DFT results

crystal; system; method; remark; zinc-67 quadrupolar coupling C_Q [MHz]; EFG asymmetry parameter η
amorphous InGaZnO₄; "Zn atom (bonded to 5 O; to 4 O without the defect; 3.92 Å from the defect) at interstitial H (charge -1; as a hydroxyl; nearest metals Zn at 2.4 Å, Zn at 2.4 Å, Zn at 2.5 Å, In at 2.7 Å and Ga at 2.8 Å)"; r2SCAN; "such values missed their lab check; a learned potential made the glass; metals trap two of the electrons, and in HSE06 such forms are almost never as stable as charge +1; includes a lasting rearrangement of the glass"; 26.7; 0.44
amorphous InGaZnO_x (In/Ga/Zn molar ratio 1/1/2); "Zn atom (bonded to 4 O; 3.11 Å from the defect) at interstitial H (charge +1; as a hydroxyl; nearest metals Zn at 2.2 Å, Zn at 2.5 Å, In at 2.6 Å, In at 2.8 Å and In at 2.8 Å)"; r2SCAN; "such values missed their lab check; a learned potential made the glass"; 38.6; 0.39